initially bare monoclinic WO3(001), after replacing 5.5 O per nm² by 2 Br each, 1.08 nm² cell | r2SCAN+rVV10 (remark: a rebuilt layer, which a real surface needn't reach; from a provisional projection) | ⟨ICOHP⟩ of intact W–O back bonds, before modification, surface W sites taking up 1 added Br: -6.66 eV | mean ICOHP per intact W–O back bond in the modified surface, surface W carrying 1 added Br: -7.17 eV